Within r²SCAN, an O atom (bonded to 2 In, 1 Ga and 1 Zn; 3.07 Å from the defect) at an O vacancy holding one H (charge +1; as H on metal; the missing O was bonded to 2 In and 2 Zn; nearest metals Zn at 2.0 Å, In at 2.3 Å, In at 2.3 Å, Zn at 3.0 Å and Zn at 3.1 Å) in amorphous In-Ga-Zn-O (In:Ga:Zn = 2:1:3) (remark: such values missed their lab check; a learned potential made the glass) is found to have a nuclear quadrupole coupling constant C_Q of ¹⁷O of -2.85 MHz and an electric field gradient asymmetry parameter of 0.67.
An O atom (bonded to 4 In; 3.84 Å from the defect) at interstitial H (charge -1; as H on metal; nearest metals In at 1.8 Å, In at 1.9 Å, In at 2.1 Å, Zn at 3.1 Å and In at 3.4 Å) in non-crystalline In-Zn oxide of metal composition In:Zn = 5:1 was studied in r²SCAN (remark: such values missed their lab check; a learned potential made the glass; the structure isn't a minimum in HSE06; usually not the lowest form at this charge), where its nuclear quadrupole coupling constant C_Q of ¹⁷O equals 3.32 MHz and its electric field gradient asymmetry parameter equals 0.15.
Within HSE06 on r2SCAN geometries, an O atom (bonded to 1 Ga and 3 Zn; 3.28 Å from the defect) at an O vacancy (charge 0; the missing O was bonded to 3 Zn; nearest metals Zn at 1.6 Å, Zn at 1.7 Å, Zn at 2.1 Å, Zn at 3.0 Å and Zn at 3.0 Å) in amorphous In-Ga-Zn-O (In:Ga:Zn = 1:1:4) (remark: such values missed their lab check; a learned potential made the glass) is found to have a nuclear quadrupole coupling constant C_Q of ¹⁷O of 3.76 MHz.
Within HSE06 on r2SCAN geometries, an O atom (bonded to 4 In; 3.01 Å from the defect) at interstitial H (charge -1; as a hydroxyl; nearest metals Ga at 2.4 Å, In at 2.5 Å, In at 2.7 Å, In at 2.7 Å and In at 2.8 Å) in non-crystalline In-Ga oxide of metal composition In:Ga = 2:1 (remark: such values missed their lab check; a learned potential made the glass; metals trap two of the electrons, and in HSE06 such forms are almost never as stable as charge +1) is found to have a nuclear quadrupole coupling constant C_Q of ¹⁷O of -2.10 MHz.
An O atom (bonded to 1 In and 3 Zn at 1.96 to 2.19 Å) in non-crystalline In-Zn oxide of metal composition In:Zn = 1:2 (pristine, quenched model 6) was studied in r²SCAN (remark: such values missed their lab check; a learned potential made the glass), where its nuclear quadrupole coupling constant C_Q of ¹⁷O equals -2.02 MHz and its electric field gradient asymmetry parameter equals 0.44.
An O atom (bonded to 1 In and 2 Ga; 3.49 Å from the defect) at an O vacancy (charge +2; the missing O was bonded to 4 In; nearest metals In at 2.0 Å, In at 2.3 Å, In at 2.3 Å, In at 2.4 Å and Ga at 3.8 Å) in amorphous In-Ga-Zn-O (In:Ga:Zn = 2:3:1) was studied in r²SCAN (remark: such values missed their lab check; a learned potential made the glass; includes a lasting rearrangement of the glass), where its nuclear quadrupole coupling constant C_Q of ¹⁷O equals 5.41 MHz and its electric field gradient asymmetry parameter equals 0.55.
Within HSE06 on r2SCAN geometries, an O atom (bonded to 1 Ga and 3 Zn; 3.62 Å from the defect) at interstitial H (charge -1; as a hydroxyl; nearest metals Ga at 2.4 Å, Ga at 2.4 Å, Zn at 2.6 Å, Ga at 3.2 Å and Ga at 3.3 Å) in amorphous InGaZnO4 (cooled at 3 K/ps) (remark: such values missed their lab check; a learned potential made the glass; it may ionize in a larger cell; metals trap two of the electrons, and in HSE06 such forms are almost never as stable as charge +1) is found to have a nuclear quadrupole coupling constant C_Q of ¹⁷O of -3.07 MHz.
Within r²SCAN, an O atom (bonded to 2 In and 1 Zn; 3.49 Å from the defect) at interstitial H (charge +1; as a hydroxyl; nearest metals Ga at 2.5 Å, In at 2.6 Å, In at 2.7 Å, Ga at 2.9 Å and Zn at 3.0 Å) in amorphous In-Ga-Zn-O (In:Ga:Zn = 1:1:2) (remark: such values missed their lab check; a learned potential made the glass) is found to have a nuclear quadrupole coupling constant C_Q of ¹⁷O of 5.53 MHz and an electric field gradient asymmetry parameter of 0.38.
Within r²SCAN, an O atom (bonded to 3 In and 1 Zn; 2.84 Å from the defect) at interstitial H (charge -1; as H on metal; nearest metals In at 1.9 Å, In at 2.0 Å, Zn at 2.9 Å, In at 3.1 Å and In at 3.1 Å) in non-crystalline In-Zn oxide of metal composition In:Zn = 2:1 (remark: such values missed their lab check; a learned potential made the glass; usually not the lowest form at this charge) is found to have a nuclear quadrupole coupling constant C_Q of ¹⁷O of -3.24 MHz and an electric field gradient asymmetry parameter of 0.75.
An O atom (bonded to 3 Ga; 1.70 Å from the defect) at interstitial H (charge +1; as a hydroxyl; nearest metals Ga at 2.3 Å, Ga at 2.7 Å, In at 2.7 Å, Ga at 2.8 Å and Ga at 2.9 Å) in non-crystalline In-Ga oxide of metal composition In:Ga = 1:2 was studied in LAK on r2SCAN geometries (remark: such values missed their lab check; a learned potential made the glass; includes a lasting rearrangement of the glass; the sign means little, as η is near 1), where its nuclear quadrupole coupling constant C_Q of ¹⁷O equals 3.89 MHz.
An O atom (bonded to 1 In, 2 Ga and 1 Zn; 3.02 Å from the defect) at interstitial H (charge +1; as a hydroxyl; nearest metals Zn at 2.5 Å, Zn at 2.5 Å, In at 2.6 Å, In at 2.7 Å and In at 2.8 Å) in amorphous In-Ga-Zn-O (In:Ga:Zn = 1:3:2) was studied in r²SCAN (remark: such values missed their lab check; a learned potential made the glass), where its nuclear quadrupole coupling constant C_Q of ¹⁷O equals -1.11 MHz and its electric field gradient asymmetry parameter equals 0.35.
Within LAK on r2SCAN geometries, an O atom (bonded to 2 In and 2 Zn; 3.87 Å from the defect) at an O vacancy (charge +2; the missing O was bonded to 1 In, 1 Ga and 1 Zn; nearest metals In at 2.2 Å, Ga at 2.5 Å, Zn at 2.7 Å, Zn at 2.7 Å and In at 3.5 Å) in amorphous In-Ga-Zn-O (In:Ga:Zn = 3:2:1) (remark: such values missed their lab check; a learned potential made the glass) is found to have a nuclear quadrupole coupling constant C_Q of ¹⁷O of -2.93 MHz.